First-principles data

r2SCAN+rVV10 shifted to the HSE06 gap predicts that C<sub>16</sub>H<sub>12</sub>Cl<sub>2</sub>O<sub>2</sub> [#2] has a RI at 589 nm (3° from the c axis) of 1.66, a n (λ = 589 nm, E at 50° to b) of 1.89 and a refractive index at 589 nm for light polarized at 35° to a of 1.91.
r2SCAN meta-GGA predicts that IrTaB<sub>3</sub> [#63] has an enthalpy of formation of -0.48 eV atom⁻¹.
r2SCAN+U predicts that VMg<sub>4</sub>O<sub>5</sub> [#87] has an electron effective mass of 0.38 m_0.
r2SCAN meta-GGA gives Ti12ZnIn3 [P4/mmm] a net magnetization of 1.10 μB per atom.
r2SCAN meta-GGA predicts that HfScP<sub>2</sub> [#166] has a modulus of rigidity of 82.4 GPa, a Young's modulus of elasticity of 203 GPa, a Poisson's ratio (μ) of 0.23, a mass per unit volume of 6.50 g/cm³, a bulk modulus B of 125 GPa and a universal anisotropy index A^U of 0.63.
r2SCAN meta-GGA predicts that Rh<sub>2</sub>SiSb [#26] has a 450 nm reflectance of 49 %, a 550 nm reflectance of 51 %, a 633 nm reflectance of 48 % and a 650 nm reflectance of 48 %.
r2SCAN meta-GGA predicts that YZr2Ni [P4mm] has an elastic tensor component C<sub>11</sub> of 165 GPa, an elastic tensor component C<sub>12</sub> of 36.5 GPa, an elastic tensor component C<sub>13</sub> of 58.2 GPa, an elastic tensor component C<sub>33</sub> of 115 GPa, an elastic tensor component C<sub>44</sub> of 37.0 GPa and an elastic tensor component C<sub>66</sub> of 23.2 GPa.
r2SCAN meta-GGA gives CuRh<sub>5</sub>Y<sub>2</sub>B<sub>2</sub> [#127] an enthalpy of formation of -0.69 eV atom⁻¹.
r2SCAN meta-GGA predicts that Zn<sub>2</sub>IrMg<sub>8</sub> [#44] has a nearest-neighbour Mg–Ir distance of 2.67 Å and a nearest-neighbour Mg–Zn distance of 2.73 Å.
r2SCAN+rVV10 gives bismuth trisulfide [#167] an elastic tensor component C<sub>11</sub> of 68.0 GPa, an elastic tensor component C<sub>12</sub> of 54.8 GPa, an elastic tensor component C<sub>13</sub> of 51.6 GPa, an elastic tensor component C<sub>33</sub> of 68.7 GPa, an elastic tensor component C<sub>44</sub> of 19.4 GPa and an elastic tensor component C<sub>14</sub> of -1.2 GPa.
r2SCAN meta-GGA gives V<sub>4</sub>GeC<sub>2</sub>P [#187] an ε<sub>2</sub> at 0.5 eV excluding the intraband (Drude) term of 48, an ε<sub>2</sub> at 0.75 eV excluding the intraband (Drude) term of 29, an ε<sub>2</sub> at 1 eV excluding the intraband (Drude) term of 35, an ε<sub>2</sub> at 1.25 eV excluding the intraband (Drude) term of 37, an ε<sub>2</sub> at 1.5 eV excluding the intraband (Drude) term of 30 and an ε<sub>2</sub> at 2 eV excluding the intraband (Drude) term of 17.
r2SCAN meta-GGA gives Sn<sub>3</sub>Ir<sub>2</sub>Ca<sub>2</sub> [#12] an Ir 5d orbital occupancy per atom of 8.4, a centroid of the occupied Ir 5d PDOS (E<sub>F</sub> = 0) of -2.67 eV, a Sn 5s orbital occupancy per atom of 1.5, a centroid of the occupied Sn 5s PDOS (E<sub>F</sub> = 0) of -7.99 eV, a Sn 5p orbital occupancy per atom of 2.9 and a centroid of the occupied Sn 5p PDOS (E<sub>F</sub> = 0) of -3.55 eV.
r2SCAN+rVV10 predicts that C18H6Br2N2O2 [P21/c] has an enthalpy of formation of 0.01 eV atom⁻¹.
r2SCAN+rVV10 gives In<sub>2</sub>FeTe<sub>4</sub> [#121] an effective mass of electrons in the (001) plane of 0.42 m_0 and a m<sub>e</sub>* along c of 0.38 m_0.
r2SCAN meta-GGA gives Ga<sub>2</sub>AgBaGe [#44] an elastic tensor component C<sub>44</sub> of 28.7 GPa, an elastic tensor component C<sub>55</sub> of 42.4 GPa and an elastic tensor component C<sub>66</sub> of 31.5 GPa.
r2SCAN meta-GGA predicts that FeMoHf [#74] has a net magnetization of 0.00 μB per atom.
r2SCAN meta-GGA gives PtRh<sub>2</sub>V [#40] an absorption cross section per particle volume (C<sub>abs</sub>/V) for a small sphere immersed in water, 400 to 700 nm of 5.8 μm²/μm³ and an absorption cross section per particle volume (C<sub>abs</sub>/V) for a small sphere immersed in water, 700 to 1350 nm of 2.1 μm²/μm³.
r2SCAN+U+rVV10 gives PdFe<sub>2</sub>Br<sub>6</sub>Cl<sub>2</sub> [#147] a Cl 3p orbital occupancy per atom of 5.5 and a centre of gravity of the occupied Cl 3p states with respect to the top of the valence band of -1.96 eV.
r2SCAN meta-GGA predicts that ZnCo<sub>2</sub>Ta [#225] has a Ta 5d partial density of states at the Fermi level per eV per Ta atom of 0.31, a Co 3d partial density of states at the Fermi level per eV per Co atom of 0.27 and a Zn 3d partial density of states at the Fermi level per eV per Zn atom of 0.011.
r2SCAN with spin–orbit coupling gives Fe(SO4)F [C2/c] a MCA constant of 0.025 MJ/m³ and an E<sub>MAE</sub> of 0.013 meV per magnetic atom.
r2SCAN meta-GGA gives Zn<sub>3</sub>PdTi<sub>2</sub> [#69] a Ti 3d partial density of states at the Fermi level per eV per Ti atom of 1.33, a Pd 4d partial density of states at the Fermi level per eV per Pd atom of 0.23 and a Zn 3d partial density of states at the Fermi level per eV per Zn atom of 0.017.
r2SCAN+rVV10 gives super-Cmcm indium(III) antimonide a lightness in the CIE L*a*b* color space of 88, a redness (a*) of -1, a color parameter b* of -1 and a CIELAB chroma of 2.
r2SCAN meta-GGA gives InCu<sub>5</sub>Ba [#119] an In 5p orbital occupancy per atom of 2.9 and a centroid of the occupied In 5p PDOS (E<sub>F</sub> = 0) of -3.08 eV.
r2SCAN meta-GGA predicts that Ru<sub>2</sub>NiSc<sub>4</sub> [#166] has a hyperbolic window width of 0.00 eV and a mean imaginary dielectric constant ε₂ due to interband transitions at wavelengths of 800 to 2500 nm of 47.